{"formula": "Ni6SiTe2", "sg": "I4mm", "xc": "r2SCAN", "remark": "the magnetic order is undecided", "magnetic moment [μB/atom]": 0.02}
{"formula": "orthorhombic Cs12Ag5BiAuTa5Te20Se4", "sg": "F222", "xc": "r²SCAN+rVV10", "magnetic moment [μB/atom]": 0.00}
{"formula": "orthorhombic ordered GaSb0.2As0.8", "sg": "Cmc21", "xc": "r2SCAN", "magnetic moment [μB/atom]": 0.00}
{"formula": "tetragonal Sc8Ag4Ga3Sn", "sg": "P4/mmm", "xc": "r2SCAN", "magnetic moment [μB/atom]": 0.00}
{"formula": "triclinic GaVSi7O18", "sg": "P1", "xc": "r²SCAN+rVV10", "magnetic moment [μB/atom]": 0.00}
{"formula": "2H-AlP", "xc": "HSE06", "magnetic moment [μB/atom]": 0.00}
{"formula": "orthorhombic CaBi2O(BO3)2", "sg": "Pnma", "xc": "r²SCAN+rVV10", "magnetic moment [μB/atom]": 0.00}
{"formula": "NaLiMgSiTe4", "sg": "I-4", "xc": "HSE06", "magnetic moment [μB/atom]": 0.00}
{"formula": "monoclinic GdCu8Mg3Si4PTe3Se12", "sg": "Pm", "xc": "r2SCAN", "remark": "the magnetic order is undecided", "magnetic moment [μB/atom]": 0.22}
{"formula": "cubic Mg3ZnN", "sg": "Pm-3m", "xc": "r2SCAN", "magnetic moment [μB/atom]": 0.00}
{"formula": "rhombohedral Lu3ScO6", "sg": "R-3", "xc": "HSE06", "magnetic moment [μB/atom]": 0.00}
{"formula": "monoclinic Ag23InBAs7S32", "sg": "Cm", "xc": "HSE06", "magnetic moment [μB/atom]": 0.00}